With r2SCAN, we obtain for an ordered Na0.5Li0.5Cl(11-20) slab (R-3m, no. 166) (7.5 Å film) a surface energy of 0.3 J/m2.